Simulation summary

[optB88-vdW on rev-vdW-DF2 geometries] pristine (100) face of TiN, ordered monolayer of the thiol C18H38S (R-SH → RS* + ½ H2, R = octadecyl), 4.48 molecules per nm², 2 per cell (remark: not checked against measurements): reaction energy per molecule (from the uncoated surface and the gas, negative if favourable) = -3.40 eV
[r²SCAN+rVV10 on rev-vdW-DF2 geometries] (110) face of bare tungsten, ordered monolayer of the phosphonic acid C4H11O3P (R-PO(OH)2 → RPO3* + H2, R = butyl), 4.04 molecules per nm², 2 per cell (remark: not checked against measurements): reaction energy per molecule (from the uncoated surface and the gas, negative if favourable) = -3.82 eV, work function of the uncoated surface = 5.02 eV
[rev-vdW-DF2] pristine (001) facet of monoclinic-phase HfO₂, ordered monolayer of the amine C12H27N (R-NH2 → RNH2*, R = dodecyl), 2.53 molecules per nm², 2 per cell (remark: not checked against measurements; includes a rearrangement of the surface): reaction energy per molecule (from the uncoated surface and the gas, negative if favourable) = -2.59 eV, reaction energy per area (from the uncoated surface and the gas, negative if favourable) = -6.5 eV/nm²
[r²SCAN+rVV10 on rev-vdW-DF2 geometries] bare Mo(110), ordered monolayer of the thiol C11H22S (R-SH → RS* + ½ H2, R = undec-10-enyl), 3.58 molecules per nm², 1 per cell (remark: not checked against measurements): reaction energy per molecule (from the uncoated surface and the gas, negative if favourable) = -3.52 eV, work function of the uncoated surface = 4.76 eV
[optB88-vdW on rev-vdW-DF2 geometries] bare α-Al₂O₃(0001) slab, ordered monolayer of the phosphonic acid C10H6F17O3P (R-PO(OH)2 → RPO3H* + H*, R = 1H,1H,2H,2H-perfluorodecyl, H* on a surface anion), 2.56 molecules per nm², 1 per cell (remark: not checked against measurements; protons moved, so the layer isn't quite the equation's product; includes a rearrangement of the surface): reaction energy per molecule (from the uncoated surface and the gas, negative if favourable) = -5.44 eV
[BEEF-vdW on rev-vdW-DF2 geometries] (111) face of bare copper, ordered monolayer of the phosphonic acid C4H11O3P (R-PO(OH)2 → RPO3* + H2, R = butyl), 5.21 molecules per nm², 2 per cell (remark: not checked against measurements; includes a rearrangement of the surface; without spin, though the layer may be magnetic): reaction energy per molecule (from the uncoated surface and the gas, negative if favourable) = 0.01 eV
[rev-vdW-DF2] bare (101) surface of anatase TiO₂, ordered monolayer of the thiol C12H26S (R-SH → RS* + H*, R = dodecyl, H* on a surface anion), 5.17 molecules per nm², 2 per cell (remark: not checked against measurements; protons moved, so the layer isn't quite the equation's product): reaction energy per molecule (from the uncoated surface and the gas, negative if favourable) = -1.66 eV, reaction energy per area (from the uncoated surface and the gas, negative if favourable) = -8.6 eV/nm²
[r²SCAN+rVV10 on rev-vdW-DF2 geometries] bare Ru(0001), ordered monolayer of the phosphonic acid C4H11O3P (R-PO(OH)2 → RPO3* + H2, R = butyl), 4.54 molecules per nm², 2 per cell (remark: not checked against measurements): reaction energy per molecule (from the uncoated surface and the gas, negative if favourable) = -2.42 eV, work function of the uncoated surface = 5.16 eV
[optB88-vdW on rev-vdW-DF2 geometries] (111) face of bare gold, ordered monolayer of the thiol C7H8S (R-SH → RS* + ½ H2, R = benzyl), 3.43 molecules per nm², 1 per cell (remark: not checked against measurements; without the metal adatoms that real thiolates bind; without the herringbone reconstruction): reaction energy per molecule (from the uncoated surface and the gas, negative if favourable) = -1.05 eV
[BEEF-vdW on rev-vdW-DF2 geometries] (110) face of bare tantalum, ordered monolayer of the carboxylic acid C5H10O2 (R-COOH → RCOO* + ½ H2, R = butyl), 3.72 molecules per nm², 2 per cell (remark: not checked against measurements; a carboxylate has bent over, and binds through its carbon too): reaction energy per molecule (from the uncoated surface and the gas, negative if favourable) = -2.76 eV